We ran LDA on the (112̄0) surface of SnGeSeTe (R3m) (6.3 Å film) and found that its surface energy is 0.58 J/m2.